DFT results

trirutile MgSb2O6(100)/orthorhombic KO(010) heterojunction by r2SCAN+rVV10 with HSE06 band edges → valence band offset Ev(film) − Ev(substrate) -2.06 eV, conduction band offset Ec(film) − Ec(substrate) -3.02 eV